We ran PBEsol on orthorhombic PtNi7B4 (Cmm2) and found that its frequency of the lowest Γ-point optical mode (negative values denote imaginary frequencies) is 81.16 cm^-1.
We ran PET-MAD-S 1.6 (machine-learned potential) on monoclinic PdTe5 (C2/m) (remark: doubtful: it relaxed to a cell whose proportions differ from the given one's by over 8%) and found that its formation enthalpy is -0.14 eV atom⁻¹.
We ran r2SCAN on orthorhombic LaBiAl2O6 (Imm2) and found that its mh* (harmonic average over directions) is 1.401 m_e.
When trigonal YHBrI (P-3m1) is calculated with HSE06+D3(BJ), the electron effective mass is 0.81 m_e.
We ran rev-vdW-DF2 on tetragonal NbN (I41md) and found that its theoretical bandgap energy is 0.26 eV. In experiments on NbN (phase not stated), the band gap is 0 eV (a metal, no gap).
We ran r2SCAN+SOC on rhombohedral W2Ru5 (R-3m) (+2.4% biaxial (0001) strain at constant perpendicular cell length) and found that its DOS within ~0.2 eV of EF is 1.131 states/eV per atom.
We ran PET-OMAD-S (machine-learned potential) on TeSe (P1) and found that its GH is 22.61 GPa, its Young's modulus (Voigt–Reuss–Hill average) is 54.53 GPa, its Voigt-Reuss-Hill Poisson ratio ν_VRH is 0.206, its vL (polycrystal) is 3.127 km s⁻¹, its polycrystalline transverse sound velocity is 1.904 km s⁻¹ and its θD from elastic constants is 207.5 K.
When spinel ZnGa2O4 (Fd-3m) is calculated with SCAN, the mh* (harmonic average over directions) is 1.609 m_e.